{"compound": "Fe2CoPd5", "space_group": "P4/mmm", "method": "DFT-PBE", "DOS within ~0.2 eV of EF [states/eV per atom]": 0.655, "near-EF spin polarization [%]": -54.12, "maximum local spin moment [Bohr magnetons]": 3.079}
{"compound": "ScGaAl2N4", "space_group": "P3m1", "method": "PBE0", "computed energy gap [eV]": 4.93}
{"compound": "rhombohedral BaTiO3", "space_group": "R3m", "system": "+2.4% biaxial strain in the (0001) plane", "method": "rigid-ion Morse (force field)", "remark": "doubtful", "energy relative to the unstrained structure [meV per atom]": 16.33, "mean biaxial stress (tension positive) [GPa]": 8.151}
{"compound": "BaSrTi2O6 (BST50)", "space_group": "Imm2", "system": "(001) biaxial strain, ε = +0.75%", "method": "DFT-PBEsol", "lattice constant a [Å]": 5.622, "b lattice parameter [Å]": 7.902, "cell length c [Å]": 5.572, "mass per unit volume [g/cm^3]": 5.590, "mean distance to the closest neighbouring atom [Å]": 2.063, "shortest Ba–neighbor distance in the first coordination shell [Å]": 2.726}